DFT results

Compound	Symmetry	System	Method	Result
TaBiBa2O6	Pmm2	lattice fixed to that of Pb2BiTaO6	r2SCAN+rVV10	avg. NN distance r_NN 2.112 Å; average of the 6 shortest interatomic distances from the Ba site 2.746 Å
Ti3NbO8	P2/m	strained +3% in shear between [010] and [001]	PBE	avg. NN distance r_NN 1.972 Å; distance from oxygen to the closest atom in its first coordination shell 1.937 Å; d_max from O to its first coordination shell 2.047 Å
GaP	-	lattice fixed to that of GaAs	PBEsol	avg. NN distance r_NN 2.451 Å; average of the 4 shortest interatomic distances from the P site 2.451 Å
AlGa2As3	P3m1	ε_biax = -2.4% in the (10-10) plane, all other strains zero	PBE	avg. NN distance r_NN 2.444 Å; distance from gallium to the closest atom in its first coordination shell 2.446 Å; d_max from Ga to its first coordination shell 2.470 Å
MnCdSe2	R-3m	ε_biax = +2.4% in the (0001) plane, all other strains zero	PBEsol	avg. NN distance r_NN 2.754 Å; distance from cadmium to the closest atom in its first coordination shell 2.858 Å; d_max from Cd to its first coordination shell 2.858 Å
Ti2SeS	Pmm2	ε_biax = +3.6% in the (010) plane, all other strains zero	LDA	avg. NN distance r_NN 2.529 Å; distance from sulfur to the closest atom in its first coordination shell 2.508 Å; d_max from S to its first coordination shell 2.517 Å
SnHfSe2Te2	-	2D sheet, isotropic in-plane strain of +1.2%	PBE	avg. NN distance r_NN 2.780 Å; distance between the outermost atomic planes 3.678 Å; distance from tellurium to the closest atom in its first coordination shell 2.909 Å; d_max from Te to its first coordination shell 3.026 Å
BiSbS3	C2	ε_biax = +3% in the (001) plane, all other strains zero	PBEsol	avg. NN distance r_NN 2.557 Å; distance from bismuth to the closest atom in its first coordination shell 2.626 Å; d_max from Bi to its first coordination shell 2.908 Å